| Crystal | Space group | System | Theory | Remark | Result |
|---|---|---|---|---|---|
| rhombohedral TaLi7O6 | R3 | Ta(Li), site 3a at 0 0 0 | HSE | - | ε(+/0) − Ev 4.90 eV; Ec − ε(+/0) 1.20 eV; ε(0/−) − Ev 5.08 eV; Ec − ε(0/−) 1.02 eV; ε(−/2−) − Ev 5.87 eV; Ec − ε(−/2−) 0.23 eV |
| orthorhombic ordered Mg0.5Zn0.5Se | Pmn2_1 | Al(Mg) | DD-RSH-CAM | further charges may be stable | ε(+/−) − Ev 3.66 eV; Ec − ε(+/−) 0.16 eV |
| monoclinic LaSbO4 | P2_1/c | V(O), site 4e at 0.09 0.12 0.33 | DD-RSH-CAM | further charges may be stable | ε(2+/0) − Ev 3.84 eV; Ec − ε(2+/0) 2.72 eV |
| antifluorite Ca2Ge | - | As(Ge) | r2SCAN with HSE06 band edges | - | ε(+/0) − Ev 1.01 eV; Ec − ε(+/0) 0.02 eV |
| c-In2O3 | - | F(i)-V(In) pair | PBE0 | v_In–F_i(0) can rearrange into a lower defect; the host may rearrange around v_In–F_i(0); v_In–F_i(-2) can rearrange into a lower defect; the host may rearrange around v_In–F_i(-2); v_In–F_i can rearrange into a lower defect | ε(0/2−) − Ev 2.28 eV |
| tetragonal MoAl2O6 | P4_2/mnm | V(Mo) | r2SCAN with HSE06 band edges | - | ε(−/2−) − Ev 1.84 eV; Ec − ε(−/2−) 0.37 eV |
| wurtzite BeO | - | V(O)-B(Be) pair | r²SCAN | B_Be–v_O(-3) can rearrange into a lower defect; B_Be–v_O can rearrange into a lower defect | ε(−/3−) − Ev 7.29 eV |
| orthorhombic LiSi2N3 | Cmc2_1 | Si(Li) | HSE | further charges may be stable | ε(3+/+) − Ev 2.68 eV; Ec − ε(3+/+) 3.82 eV; ε(+/0) − Ev 3.81 eV; Ec − ε(+/0) 2.70 eV; ε(0/−) − Ev 4.43 eV; Ec − ε(0/−) 2.08 eV |
| hexagonal Ga2S3 | P6_1 | H(i) | HSE | - | ε(+/−) − Ev 2.11 eV; Ec − ε(+/−) 0.81 eV |
| monoclinic ZnAg2SiS4 | Pc | F(S), site 2a at 0.82 0.34 0.72 | HSE | - | ε(+/−) − Ev 2.54 eV; Ec − ε(+/−) 0.41 eV |
| monoclinic TaSnO3 | C2 | V(O), site 4c at 0.05 0.33 0.33 | r2SCAN with HSE06 band edges | - | ε(2+/+) − Ev 0.06 eV; Ec − ε(2+/+) 0.00 eV; ε(+/0) − Ev 0.06 eV; Ec − ε(+/0) 0.00 eV |
| orthorhombic Ta2Bi2SrO9 | Aea2 | V(Bi) | HSE | By its imaginary polar vibration the perfect crystal would distort at 0 K, and these numbers are for the undistorted form | ε(2+/+) − Ev 1.02 eV; Ec − ε(2+/+) 2.68 eV; ε(+/3−) − Ev 1.73 eV; Ec − ε(+/3−) 1.97 eV |
| tetragonal Al2CuAgS4 | I-42m | Al(Cu) | HSE | further charges may be stable | ε(2+/0) − Ev 1.78 eV; Ec − ε(2+/0) 0.79 eV |
| orthorhombic CdErCsTe3 | Cmcm | Cs(Cd) | HSE | 4f levels left out | ε(+/0) − Ev 0.56 eV; Ec − ε(+/0) 1.64 eV |
| rhombohedral MgGeTe2 | #166 | Sm incorporated on the Ge sublattice | r2SCAN+rVV10 with HSE06 band edges | 4f levels left out | ε(+/0) − Ev 0.63 eV; Ec − ε(+/0) 0.00 eV |
| orthorhombic Y4N2S3 | Pnnm | V(Y), site 4g at 0.28 0.16 0 | HSE | - | ε(+/−) − Ev 1.46 eV; Ec − ε(+/−) 0.66 eV; ε(−/3−) − Ev 1.78 eV; Ec − ε(−/3−) 0.34 eV |